DFT results

bare β-Ga2O3(010), surface Ga atom (bonded to 5 O; 1.7 Å below the adsorbate-free surface's top heavy atom) beside reacted HCl (split into Cl (on Ga) and H (on O)), coverage 0.73 per nm²
functional: r2SCAN ΔSCF on r2SCAN+rVV10 geometries
remark: its lab check passed, but had no case like this; the surface is metastable, as it has a lower form; other products may be lower
Ga 2p3/2 chemical shift referenced to the substrate's own Ga 2p3/2 line: 0.08 eV
initial-state term of ΔE_B(Ga 2p3/2) relative to the substrate line: 0.08 eV
final-state component of the Ga 2p3/2 CLS (referenced to the substrate line): 0.00 eV

atomic Cl on Co/Si-terminated CoSi(100) precovered with 1.9 cyclopentadienyl (Cp) groups per nm², A = 1.56 nm²
functional: rev-vdW-DF2
remark: this method missed its lab check on clean surfaces; the clean surface's cell may differ in width
change in E_ads with respect to the pristine surface (positive = less strongly bound): -0.07 eV